{"compound": "scission by HF(aq) with HCl(aq) of the Si–N bond in the Si(NHSiH3)(OH)2-NHSiH3 cluster model of SiN_x", "system": "3 further explicit waters, etchant at 1 mol/L, its parts already together, associative path", "method": "LC-ωPBE-D3(BJ)/SMD//B3LYP-D4", "remark": "this method missed its lab check; ωB97M-V's Si-N barriers are far below those from measured etch rates", "Gibbs free energy of activation ΔG‡ at 25 °C for the greatest climb from the reactants or any previously reached minimum [kJ/mol]": 24.8, "log10 k (Eyring, per bond, k in s⁻¹, 25 °C, 1 M preassociated etchant)": 8.4}
{"compound": "aqueous cleavage of the Si-Cl bond of Si(SiH3)3-Cl (a cluster model of silicon after a halogen's etch) by HO2⁻ (keeping its O-O bond)", "system": "3 further explicit waters, etchant at 1 mol/L, an alternative to the lowest path found, associative path", "method": "ωB97M-V/SMD//B3LYP-D4", "remark": "this method missed its lab check; rough, as a constrained structure stands in for a saddle", "Gibbs free energy of activation ΔG‡ at 25 °C for the greatest climb from the reactants or any previously reached minimum [kJ/mol]": 23.1}
{"compound": "scission of the Si-N bond of SiF3-NHSi(NH2)3 (a Si3N4 model cluster) by HF2⁻ in aqueous solution", "system": "3 further explicit waters, etchant at 1 mol/L, associative path", "method": "ωB97M-V/C-PCM//B3LYP-D4", "remark": "this method missed its lab check; another path, with a much lower barrier, may be taken instead; ωB97M-V's Si-N barriers are far below those from measured etch rates", "Gibbs free energy of activation ΔG‡ at 25 °C for the greatest climb from the reactants or any previously reached minimum [kJ/mol]": 48.6, "log10 of the reaction rate per bond in 1/s from the Eyring equation at 25 °C with 1 M etchant": 4.3}
{"compound": "solution-phase oxidation by ClO⁻ of the Si–Ge linkage in Si(GeH3)3–GeH3 (a cluster mimicking SiGe, with water as solvent)", "system": "3 further explicit waters, etchant at 1 mol/L, one-step oxidation", "method": "PBE0-D3(BJ)/SMD//B3LYP-D4", "remark": "this method missed its lab check; only the oxidant's O transfer was searched, and its Cl transfer may be much faster; ωB97M-V's barriers for Ge and SiGe are far above those from measured etch rates", "Gibbs free energy of activation ΔG‡ at 25 °C for the greatest climb from the reactants or any previously reached minimum [kJ/mol]": 68.2, "log10 of the reaction rate per bond in 1/s from the Eyring equation at 25 °C with 1 M etchant": 0.8}
{"compound": "the aqueous cleavage of the Ge-Ge bond of Ge(SiH3)2(OH)-GeH3 (a cluster model of SiGe) by OH⁻", "system": "3 further explicit waters, etchant at 1 mol/L, associative path", "method": "ωB97M-V/C-PCM//B3LYP-D4", "remark": "this method missed its lab check; ωB97M-V's barriers for Ge and SiGe are far above those from measured etch rates", "Gibbs free energy of activation ΔG‡ at 25 °C for the greatest climb from the reactants or any previously reached minimum [kJ/mol]": 72.9, "log10 of the reaction rate per bond in 1/s from the Eyring equation at 25 °C with 1 M etchant": 0.0}
{"compound": "breaking of the Si-Ge bond in a cluster model of SiGe, Si(GeH3)(OH)F-GeH3, on reaction with HF2⁻ in the aqueous phase", "system": "3 further explicit waters, etchant at 1 mol/L, associative path", "method": "r²SCAN-D4/SMD//B3LYP-D4", "remark": "this method missed its lab check; the vibrations don't confirm a saddle; ωB97M-V's barriers for Ge and SiGe are far above those from measured etch rates", "Gibbs free energy of activation ΔG‡ at 25 °C for the greatest climb from the reactants or any previously reached minimum [kJ/mol]": 33.2, "log10 of the reaction rate per bond in 1/s from the Eyring equation at 25 °C with 1 M etchant": 7.0}
{"compound": "Si-H bond scission in SiF3-H by HF2⁻ with NH4⁺ in water", "system": "3 further explicit waters, etchant at 1 mol/L, its parts already together, associative path", "method": "r²SCAN-D4/SMD//B3LYP-D4", "remark": "this method missed its lab check; rough, as its top isn't a saddle", "Gibbs free energy of activation ΔG‡ at 25 °C for the greatest climb from the reactants or any previously reached minimum [kJ/mol]": 29.2, "log10 k (Eyring, per bond, k in s⁻¹, 25 °C, 1 M preassociated etchant)": 7.7}
{"compound": "the aqueous cleavage of the Si-N bond of SiH(OH)2-NHSiH3 (a cluster model of silicon nitride) by HF with H3PO4", "system": "3 further explicit waters, etchant at 1 mol/L, its parts already together, associative path", "method": "PBE0-D3(BJ)/SMD//B3LYP-D4", "remark": "this method missed its lab check; ωB97M-V's Si-N barriers are far below those from measured etch rates", "Gibbs free energy of activation ΔG‡ at 25 °C for the greatest climb from the reactants or any previously reached minimum [kJ/mol]": 38.9, "log10 k (Eyring, per bond, k in s⁻¹, 25 °C, 1 M preassociated etchant)": 6.0}